Q: What does DFT-PBEsol give for triclinic Hf-Zr-Pt-Au compound Hf2Zr2Pt3Au [P1, triclinic]?
A: The calculated energy band gap is 0.00 eV.

Task: estimate the DFT-r2SCAN result for orthorhombic SrCuSe2 (strontium copper selenide) [Cmcm, orthorhombic] (+2.4% (001) biaxial strain).
Answer: volume 27.2 Å3/atom